DFT results

| Formula | Symmetry | Functional | Heat of formation [eV per atom] |
|---|---|---|---|
| Sr2RhIr | Amm2, orthorhombic | r²SCAN | -0.27 |
| Ti3FeAl3Ge2 | P-62m | r²SCAN | -0.46 |
| BaSr7Ca5 | Imm2, orthorhombic | r²SCAN | 0.04 |
| BaAg2SbCl8 | P-1, triclinic | r²SCAN+rVV10 | -1.30 |